| Crystal | Space group | Functional | Result |
|---|---|---|---|
| zircon-type HfSiO4 | - | r2SCAN, averaged at 300 K, over all directions | average hole effective mass 2.41 mₑ |
| Lu11AgTa4O28 | No. 5 | r²SCAN | r2SCAN-calculated ε_inf 4.74 |